When HI* + Cl* → HCl* + I* over Rh(111) at an Cl precoverage of 6.0 per nm² (lateral cell area: 1.01 nm²) is calculated with RPBE//rev-vdW-DF2 (remark: the barrier may be too low, as DFT didn't follow the whole path; DFT didn't follow the whole path), the energy barrier measured from the isolated adsorbed reactants is 0.75 eV and the reverse E$_{a}$ relative to isolated adsorbed products is 1.39 eV.
When reaction of adsorbed Pt(acac)2 with adsorbed O to Pt(acac)* + CH$_{3}$C(O)$_{2}$CHC(CH$_{3}$)O* on Pt(111) (acac: acetylacetonate) is calculated with rev-vdW-DF2 (remark: this method missed its lab check; the saddle is only one stage's, and another may be higher; DFT didn't follow the whole path), the energy barrier measured from the isolated adsorbed reactants is 1.59 eV.
When the reaction Hf(NH)Br$_{4}$* + H* → Hf(NH)Br$_{3}$* + HBr* on the Hf/N-terminated HfN(100) surface is calculated with r2SCAN+rVV10//rev-vdW-DF2 (remark: the same calculation in rev-vdW-DF2 missed its lab check; a much lower path may exist; the path's real top is probably higher; only an estimate, as no saddle converged; a reactant or product has no intact minimum), the energy barrier measured from the isolated adsorbed reactants is 2.69 eV.
When the reaction Ru(acac)2(CO)2* + H* → Ru(acac)(CO)2* + Hacac* on Ru(10-15) (Hacac: acetylacetone (enol), acac: acetylacetonate) is calculated with optB88-vdW//rev-vdW-DF2 (remark: the same calculation in rev-vdW-DF2 missed its lab check; a lower path, on which other bonds change too, may exist; the barrier may be far too high, as the path may not begin at the reactant's lowest pose; only an estimate, as no saddle converged), the energy barrier measured from the isolated adsorbed reactants is 0.89 eV.